Cd<sub>6</sub>SeS<sub>5</sub> [P31m]; Stillinger-Weber (force field); polycrystalline shear wave velocity 2.819 km/s; Debye temperature (elastic) 316.6 K
rock salt zirconium carbide [Fm-3m], Ta-on-Zr substitution, 25% Ta doping; WC; N(E) within ~0.4 eV of E<sub>F</sub> 0.220 states/eV per atom
CdHgSe2 [P3m1], (11-20) surface, 4.4 Å film; DFT-LDA (remark: doubtful: it includes the strain energy of another functional's geometry); surface energy γ 0.27 J m⁻²
InCu<sub>3</sub>O<sub>2</sub>(0001) slab [R-3m], 6.5 Å thin film; BLYP (remark: doubtful: it includes the strain energy of another functional's geometry); surface energy γ -0.02 J m⁻²